- SrAl2S4 (strontium thioaluminate) in I422: r2SCAN wavenumber of the lowest-lying optical phonon at the Brillouin zone centre (negative if imaginary) 63.29 1/cm, average ε_∞ 4.230, isotropically averaged refractive index n(λ → ∞) 2.057, double refraction (n_e − n_o) 0.104
- KCsAl2Si2 in P4mm: rSCAN (remark: doubtful: it includes the strain energy of another functional's geometry) E_form -0.1 eV atom⁻¹
- WNb in P21/m: HSE06 N(E) within ~0.4 eV of E_F 0.637 states/eV per atom
- 1T-palladium diselenide, pressure: 5 GPa: r2SCAN N(E) within ~0.2 eV of E_F 0.389 states/eV per atom
- MgFeO4 in Pnc2: MACE-MPA-0 (machine-learned potential) bulk modulus K 98 GPa
- VGe2 (vanadium digermanide) in I4/mmm: mBEEF V/N 14 Å3/atom
- ordered BaS0.5Te0.5 in R3m: AM05 V/N 37 Å3/atom
- BaCaPd2Al4 in Amm2: HSE06 V/N 23 Å3/atom
- GaAl3N3P in Amm2: mBEEF (remark: doubtful: the gap is so narrow that the bands may be crossed or inverted) computed min. direct gap 0.049 eV
- In2GaNSb2 in P3m1, +3% isotropic strain within the (11-20) plane: PBEsol computed energy band gap 0.0 eV
- Pb5S4Te in P3m1: LDA (remark: doubtful) average electron effective mass 0.39 m₀
- Si5C in P3m1, at 6 GPa: PBEsol computed energy band gap 0.0 eV
- CaSr3S4 in P4/mmm: PET-OMAD-S (machine-learned potential) (remark: without LO-TO splitting) maximum zone-center phonon frequency (no LO-TO splitting) 276 1/cm
- LiH (lithium hydride) in R3m, -4.5% isotropic strain within the (0001) plane: BEEF-vdW ΔE vs. the undeformed cell 13.33 meV per atom, avg. in-plane stress (+ = tension) -5.981 GPa
- antiperovskite Sc3InN, uniaxial [110] strain of -1.2%: HSE06 (remark: without LO-TO splitting) maximum zone-center phonon frequency (no LO-TO splitting) 492 1/cm
- InGaSc4N6 in Cm: r2SCAN V/N 13 Å3/atom